Computed values

- Ti8C5 (R-3m): linear response in r2SCAN electron-phonon coupling strength 0.18